one Sb adatom at the A step of Au(111), the step with a square microfacet; RPBE (remark: not checked against measurements); E_ads at the step foot (vs. free atom, negative = bound): -3.073 eV
isolated Pt adatom at a close-packed step edge of Al(100); r2SCAN+rVV10 (remark: this method missed its lab check on metal adatoms); E_ads at the step foot (vs. free atom, negative = bound): -7.601 eV
individual Ru adatom at the Hf(0001) B-step with triangular microfacets; RPBE (remark: the same calculation in r2SCAN+rVV10 missed its lab check on metal adatoms; the adatom is metastable, as it's lower once it enters or rearranges the surface); E_ads at the step foot (vs. free atom, negative = bound): -6.894 eV
individual Ru adatom at the Re(0001) B-step with triangular microfacets; r2SCAN+rVV10 (remark: this method missed its lab check on metal adatoms); E_ads at the step foot (vs. free atom, negative = bound): -6.378 eV
individual Pt adatom at the Rh(111) B-step with triangular microfacets; PBEsol (remark: the same calculation in r2SCAN+rVV10 missed its lab check on metal adatoms); E_ads at the step foot (vs. free atom, negative = bound): -6.234 eV
a single Ti adatom at a close-packed step of Ag(100); PBEsol (remark: the same calculation in r2SCAN+rVV10 missed its lab check on metal adatoms; the adatom is metastable, as it's lower once it enters or rearranges the surface); E_ads at the step foot (vs. free atom, negative = bound): -3.938 eV
a single Ru adatom at an A step (with a square microfacet) of Pd(111); RPBE (remark: the same calculation in r2SCAN+rVV10 missed its lab check on metal adatoms; the adatom is metastable, as it's lower once it enters or rearranges the surface; the slab's magnetism may be an artefact); E_ads at the step foot (vs. free atom, negative = bound): -4.416 eV
a single Hf adatom at a B step (with a triangular microfacet) of Pt(111); r2SCAN+rVV10 (remark: this method missed its lab check on metal adatoms; the adatom is metastable, as it's lower once it enters or rearranges the surface; the slab's magnetism may be an artefact); E_ads at the step foot (vs. free atom, negative = bound): -9.638 eV